Calculated properties

CdS(11-20) (P63mc)/BAs(110) (F-43m)
functional: r2SCAN+rVV10
work of separation: 0.657 J/m^2
closest atomic contact across the interface: 1.87 Å
interface dipole barrier: -0.355 eV

Ni(111) on TiO2(110) (brookite structure)
functional: r2SCAN+rVV10
remark: this method failed a lab check: a work of adhesion's change between two substrates
work of separation: 1.13 J/m^2
effective work of adhesion min(W_sep, 2γ_metal): 1.13 J/m^2
wetting angle θ: 123 degrees
experiment: Ni on TiO2: work of adhesion = 1.76 J/m² (liquid metal, sessile drop)

GaF3(01-12) (R-3c)/Ga2O3(01-12) (R-3c)
functional: r2SCAN+rVV10
work of separation: 1.40 J/m^2
closest atomic contact across the interface: 1.83 Å
interface dipole barrier: 2.95 eV

Fm-3m TiN(100) on Pnnm OsAs2(101)
functional: r2SCAN+rVV10
remark: this method failed a lab check: work of separation
work of separation: 1.55 J/m^2

Im-3m Na(110) on Fd-3m YNi2(110)
functional: r2SCAN+rVV10
work of separation: 1.36 J/m^2
closest atomic contact across the interface: 2.81 Å
contact potential: -1.11 eV

Al(111) (Fm-3m)/La3TaO7(100) (Cmcm), coincidence cell 3
functional: r2SCAN+rVV10
closest atomic contact across the interface: 1.70 Å
interface dipole barrier: 1.95 eV

baddeleyite-structured HfO2(−111)/Ir(001) interface
functional: r2SCAN+rVV10
equilibrium interface separation d_eq: 1.57 Å

I41md NbAs(101) on P63cm YInO3(11-20)
functional: r2SCAN+rVV10 with HSE06 band edges
remark: this method failed a lab check: a barrier's change between two metals on one substrate
electron barrier height: 0.252 eV
hole barrier height: 3.32 eV

PtSn2(110) (Fm-3m)/LaScO3(100) (Pnma)
functional: r2SCAN+rVV10
closest atomic contact across the interface: 2.10 Å
interface dipole barrier: 0.991 eV

Ti3AlC2(0001) (P63/mmc)/LaZn5(10-10) (P6/mmm), coincidence cell 2
functional: r2SCAN+rVV10
work of separation: 3.32 J/m^2
closest atomic contact across the interface: 2.58 Å
contact potential: 0.542 eV

Im-3m Ta(110) on Fm-3m MgO(100), fit 2
functional: r2SCAN+rVV10
remark: this method failed a lab check: work of separation
work of separation: 0.867 J/m^2

1L-LaOCl/1L-MoO3
functional: HSE06 with r2SCAN's spin-orbit shift
theoretical band gap E_g of the bottom layer: 3.04 eV
theoretical band gap E_g of the top layer: 5.90 eV